First-principles data

Crystal & Space group & Theory & Remark & Result \\
\hline
SrCaAgGa & Amm2, No. 38 & r2SCAN meta-GGA & metallic, and in good metals electrons carry most of the heat & bulk/shear modulus ratio 3.29; P-wave velocity V$_{P}$ 3.19 km s⁻¹; transverse sound velocity 1.48 km s⁻¹; mean acoustic wave velocity 1.67 km s⁻¹; Debye temperature T$_{D}$ 162 K; minimal lattice thermal conductivity (k$_{min}$) 0.36 W/m-K \\
YVRh$_{2}$Bi$_{2}$ & Pmn2$_{1}$, No. 31 & r2SCAN + SOC & - & SOC-induced valence-band spin splitting 23 meV; spin-splitting parameter α of the valence band 0.41 eV Å; SOC-induced conduction-band spin splitting 29 meV; spin-splitting coefficient α$_{CB}$ 0.42 eV Å \\
K$_{2}$CrPuS$_{4}$ & P2/m, No. 10 & HSE06 hybrid DFT & - & computed E$_{g}$^dir 0.94 eV \\
HfTi$_{2}$Pd$_{9}$ & P4/mmm, No. 123 & r2SCAN meta-GGA & - & formation energy from the elements -0.72 eV/atom \\
Li$_{4}$Co$_{3}$V(PO$_{4}$)$_{4}$ & Pm, No. 6 & r2SCAN+U & - & distance to the convex hull 12 meV/atom; calculated density 3.69 g/cc \\
Mg$_{3}$TaIr$_{4}$ & P4/mmm, No. 123 & r2SCAN meta-GGA & - & real permittivity ε′ at 633 nm 6.9; imaginary permittivity ε″ at 633 nm 21 \\
YNi$_{3}$Al$_{2}$ & P6/mmm, No. 191 & r2SCAN meta-GGA & - & imaginary part of the interband dielectric function at 0.5 eV 82; imaginary part of the interband dielectric function at 0.75 eV 56; imaginary part of the interband dielectric function at 1 eV 27; imaginary part of the interband dielectric function at 1.25 eV 25; imaginary part of the interband dielectric function at 1.5 eV 24; imaginary part of the interband dielectric function at 2 eV 17 \\
KPaAs$_{2}$ & R$\bar{3}$m, No. 166 & r2SCAN+rVV10 & - & conduction-band effective mass 6.90 m0 \\